Computed values

orthorhombic SbSI (space group Pnma) | PET-OMat-S+D3(BJ) (machine-learned potential) | heat of formation -0.55 eV per atom [expt.: SbSI (phase not stated): formation enthalpy -25.4 kcal/mol (vapour pressure measurement)]
NaLiTaNbO6 (space group R3), 1 + 1 superlattice | MACE-MPA-0+D3(BJ) (machine-learned potential) | polycrystalline shear modulus in the Voigt-Reuss-Hill approximation 66.50 GPa | modulus of elasticity (Hill average) 167.4 GPa | elastic tensor component C11 210.0 GPa | elastic tensor component C12 62.62 GPa | elastic tensor component C13 71.92 GPa | elastic tensor component C33 208.0 GPa